Crystal & Case & Method & Remark & Result \\
\hline
rearranged bare β-Si₃N₄(0001) after HF adsorption to a coverage of 9.3 nm⁻² & 1.50 nm² cell & r2SCAN+rVV10 & a rebuilt layer, which a real surface needn't reach & mean Bader charge before the modification (lifted surface N bonded to 3 H of the added atoms) -2.36 e; mean Bader charge after the modification (lifted surface N bonded to 3 H of the added atoms) -1.18 e; mean length of the intact back bonds to Si before the modification (lifted surface N bonded to 3 H of the added atoms) 1.698 Å; mean length of the intact back bonds to Si after the modification (lifted surface N bonded to 3 H of the added atoms) 2.046 Å \\
(010) surface of NiSi (indexed in Pnma with b as the shortest axis), initially clean, following adsorption of 14.2 nitrogen atoms per nm² & 1.13 nm² cell & r2SCAN+rVV10 & a rebuilt layer, which a real surface needn't reach; the starting surface has a lower form & mean Bader charge before the modification (surface Si bonded to 3 N of the added atoms) 0.37 e; mean Bader charge after the modification (surface Si bonded to 3 N of the added atoms) 2.62 e; mean length of the intact back bonds to Ni before the modification (surface Si bonded to 3 N of the added atoms) 2.371 Å; mean length of the intact back bonds to Ni after the modification (surface Si bonded to 3 N of the added atoms) 2.414 Å \\
Ge(110), with one H on each top Ge atom, after adsorbing 26.5 O per nm² & 1.36 nm² cell & r2SCAN+rVV10 & a rebuilt layer, which a real surface needn't reach & mean Bader charge before the modification (surface Ge bonded to 3 O of the added atoms) 0.18 e; mean Bader charge after the modification (surface Ge bonded to 3 O of the added atoms) 1.82 e; mean length of the intact back bonds to Ge before the modification (surface Ge bonded to 3 O of the added atoms) 2.438 Å; mean length of the intact back bonds to Ge after the modification (surface Ge bonded to 3 O of the added atoms) 2.427 Å \\
initially bare anatase TiO2(001), after replacing 7.0 O per nm² by 2 Br each & 1.28 nm² cell & r2SCAN+rVV10 & a rebuilt layer, which a real surface needn't reach; the starting surface has a lower form & mean Bader charge before the modification (surface Ti bonded to 1 Br of the added atoms) 2.32 e; mean Bader charge after the modification (surface Ti bonded to 1 Br of the added atoms) 2.24 e; mean length of the intact back bonds to O before the modification (surface Ti bonded to 1 Br of the added atoms) 1.936 Å; mean length of the intact back bonds to O after the modification (surface Ti bonded to 1 Br of the added atoms) 1.905 Å \\
bare Ir(100) following sulfur adsorption, 10.2 × 10¹⁴ cm⁻² S added & 1.18 nm² cell & r2SCAN+rVV10 & - & mean Bader charge before the modification (surface Ir bonded to 2 S of the added atoms) -0.06 e; mean Bader charge after the modification (surface Ir bonded to 2 S of the added atoms) 0.14 e; mean length of the intact back bonds to Ir before the modification (surface Ir bonded to 2 S of the added atoms) 2.673 Å; mean length of the intact back bonds to Ir after the modification (surface Ir bonded to 2 S of the added atoms) 2.701 Å \\
initially bare GaN(10-10), after adsorbing 4.1 Cl per nm² & 0.99 nm² cell & r2SCAN+rVV10 & - & mean Bader charge before the modification (surface N bonded to 1 Cl of the added atoms) -1.59 e; mean Bader charge after the modification (surface N bonded to 1 Cl of the added atoms) -1.15 e; mean length of the intact back bonds to Ga before the modification (surface N bonded to 1 Cl of the added atoms) 1.858 Å; mean length of the intact back bonds to Ga after the modification (surface N bonded to 1 Cl of the added atoms) 1.979 Å \\
clean TiO₂-terminated tetragonal SrTiO₃(001) surface after substitution of 5.0 O nm⁻² by 2 Cl each & 1.21 nm² cell & r2SCAN+rVV10 & a rebuilt layer, which a real surface needn't reach & mean Bader charge before the modification (lifted surface Sr bonded to 5 Cl of the added atoms) 1.62 e; mean Bader charge after the modification (lifted surface Sr bonded to 5 Cl of the added atoms) 1.65 e; mean length of the intact back bonds to O before the modification (lifted surface Sr bonded to 5 Cl of the added atoms) 2.656 Å; mean length of the intact back bonds to O after the modification (lifted surface Sr bonded to 5 Cl of the added atoms) 2.558 Å \\
H-terminated diamond(100)-(2×1), one H per dimer atom, at an adsorbed HF density of 1.0 per nm² & 1.01 nm² cell & r2SCAN+rVV10 & a rebuilt layer, which a real surface needn't reach & mean Bader charge before the modification (surface C bonded to 1 F of the added atoms) 0.01 e; mean Bader charge after the modification (surface C bonded to 1 F of the added atoms) 0.52 e; mean length of the intact back bonds to C before the modification (surface C bonded to 1 F of the added atoms) 1.566 Å; mean length of the intact back bonds to C after the modification (surface C bonded to 1 F of the added atoms) 1.566 Å \\
(-111) surface of monoclinic ZrO₂, bare at first, after ligand exchange of 6.8 O per nm² at a ratio of 2 Br per O & 1.33 nm² cell & r2SCAN+rVV10 & a rebuilt layer, which a real surface needn't reach & mean Bader charge before the modification (surface Zr bonded to 2 Br of the added atoms) 2.65 e; mean Bader charge after the modification (surface Zr bonded to 2 Br of the added atoms) 2.55 e; mean length of the intact back bonds to O before the modification (surface Zr bonded to 2 Br of the added atoms) 2.179 Å; mean length of the intact back bonds to O after the modification (surface Zr bonded to 2 Br of the added atoms) 2.126 Å \\
surface obtained by adsorbing 14.4 HCl per nm² on bare a-Al₂O₃ & 1.11 nm² cell & r2SCAN+rVV10 & a rebuilt layer, which a real surface needn't reach; one patch of a glass that a learned potential made & mean Bader charge before the modification (surface O bonded to 1 H of the added atoms) -1.71 e; mean Bader charge after the modification (surface O bonded to 1 H of the added atoms) -1.52 e; mean length of the intact back bonds to Al before the modification (surface O bonded to 1 H of the added atoms) 1.773 Å; mean length of the intact back bonds to Al after the modification (surface O bonded to 1 H of the added atoms) 1.830 Å \\
4H-SiC(11-20) dosed from the pristine state to 0.9 adsorbed HBr per nm² & 1.07 nm² cell & r2SCAN+rVV10 & - & mean Bader charge before the modification (surface C bonded to 1 H of the added atoms) -2.78 e; mean Bader charge after the modification (surface C bonded to 1 H of the added atoms) -2.20 e; mean length of the intact back bonds to Si before the modification (surface C bonded to 1 H of the added atoms) 1.799 Å; mean length of the intact back bonds to Si after the modification (surface C bonded to 1 H of the added atoms) 1.868 Å \\
bare Ag(100) following fluorine adsorption, 9.0 × 10¹⁴ cm⁻² F added & 1.33 nm² cell & r2SCAN+rVV10 & - & mean Bader charge before the modification (surface Ag bonded to 3 F of the added atoms) -0.02 e; mean Bader charge after the modification (surface Ag bonded to 3 F of the added atoms) 0.47 e; mean length of the intact back bonds to Ag before the modification (surface Ag bonded to 3 F of the added atoms) 2.870 Å; mean length of the intact back bonds to Ag after the modification (surface Ag bonded to 3 F of the added atoms) 2.882 Å \\
GaAs(110) + 13.3 H/nm² (adsorbed on the bare surface) & 1.35 nm² cell & r2SCAN+rVV10 & a rebuilt layer, which a real surface needn't reach & mean Bader charge before the modification (surface As bonded to 1 H of the added atoms) -0.65 e; mean Bader charge after the modification (surface As bonded to 1 H of the added atoms) -0.32 e; mean length of the intact back bonds to Ga before the modification (surface As bonded to 1 H of the added atoms) 2.438 Å; mean length of the intact back bonds to Ga after the modification (surface As bonded to 1 H of the added atoms) 2.454 Å \\
NiAl(110) + 17.3 F/nm² (adsorbed on the bare surface) & 0.92 nm² cell & r2SCAN+rVV10 & a rebuilt layer, which a real surface needn't reach & mean Bader charge before the modification (lifted surface Al bonded to 3 F of the added atoms) 1.76 e; mean Bader charge after the modification (lifted surface Al bonded to 3 F of the added atoms) 2.28 e; mean length of the intact back bonds to Ni before the modification (lifted surface Al bonded to 3 F of the added atoms) 2.431 Å; mean length of the intact back bonds to Ni after the modification (lifted surface Al bonded to 3 F of the added atoms) 2.497 Å \\
AlN(0001) carrying 0.75 F per outermost Al atom, with 2.0 N/nm² each replaced by 3 F & 1.00 nm² cell & r2SCAN+rVV10 & a rebuilt layer, which a real surface needn't reach; the polar slab has an unscreened field & mean Bader charge before the modification (lifted surface Al bonded to 1 F of the added atoms) 2.52 e; mean Bader charge after the modification (lifted surface Al bonded to 1 F of the added atoms) 2.63 e; mean length of the intact back bonds to F before the modification (lifted surface Al bonded to 1 F of the added atoms) 2.120 Å; mean length of the intact back bonds to F after the modification (lifted surface Al bonded to 1 F of the added atoms) 1.726 Å \\
previously adsorbate-free (110) face of rutile-structure SnO₂ loaded with 7.0 HBr per square nanometer & 1.29 nm² cell & r2SCAN+rVV10 & a rebuilt layer, which a real surface needn't reach; sensitive to the slab's thickness & mean Bader charge before the modification (surface Sn bonded to 1 Br of the added atoms) 2.55 e; mean Bader charge after the modification (surface Sn bonded to 1 Br of the added atoms) 2.50 e; mean length of the intact back bonds to O before the modification (surface Sn bonded to 1 Br of the added atoms) 2.081 Å; mean length of the intact back bonds to O after the modification (surface Sn bonded to 1 Br of the added atoms) 2.055 Å \\
bare Mo(100) following hydrogen adsorption, 20.2 × 10¹⁴ cm⁻² H added & 0.79 nm² cell & r2SCAN+rVV10 & r2SCAN+rVV10's magnetism here may be an artefact & mean Bader charge before the modification (surface Mo bonded to 4 H of the added atoms) -0.10 e; mean Bader charge after the modification (surface Mo bonded to 4 H of the added atoms) 0.73 e; mean length of the intact back bonds to Mo before the modification (surface Mo bonded to 4 H of the added atoms) 2.713 Å; mean length of the intact back bonds to Mo after the modification (surface Mo bonded to 4 H of the added atoms) 2.867 Å \\
bare Nb(110) following fluorine adsorption, 1.1 × 10¹⁴ cm⁻² F added & 0.92 nm² cell & r2SCAN+rVV10 & - & mean Bader charge before the modification (surface Nb bonded to 1 F of the added atoms) -0.10 e; mean Bader charge after the modification (surface Nb bonded to 1 F of the added atoms) 0.16 e; mean length of the intact back bonds to Nb before the modification (surface Nb bonded to 1 F of the added atoms) 2.827 Å; mean length of the intact back bonds to Nb after the modification (surface Nb bonded to 1 F of the added atoms) 2.853 Å \\